CoNb₂Rh [C2/m]
functional: r²SCAN
remark: doubtful: the cell and its end members may not have kept one structure
mixing energy relative to NbRh and NbCo in the Pmma structure: 33.42 meV atom⁻¹